Computed values

BaZrGe<sub>2</sub> in Pmn2<sub>1</sub>, -2% [010] uniaxial strain by LDA -> volume 23 Å³/atom